Calculated properties

Q: What does B3LYP-D4/C-PCM with no outer waters give for the aqueous [Zn(C3H2O4)(H2O)4] complex (octahedral, singlet, ligand bound by 2 carboxyl O; ligand, in any protonation state: malonate)?
A: The Zn–O(carboxy) bond length, shortest is 2.034 Å, the maximum bond length d(Zn–O) to the ligand's carboxyl oxygen is 2.040 Å, the shortest bond distance between zinc and an aqua ligand is 2.155 Å and the longest Zn–O(aqua) distance is 2.190 Å.